First-principles data

Within r2SCAN+rVV10 with HSE06 band edges, YOI on WTeS (remark: this method failed a lab check: barrier for holes) is found to have a barrier height for holes going from WTeS to YOI of 0.837 eV.

Within r2SCAN+rVV10 with HSE06 band edges, a bilayer with HfS3 on top of SnSe2 (remark: this method failed a lab check: barrier for holes) is found to have a barrier height for holes going from SnSe2 to HfS3 of 0.103 eV.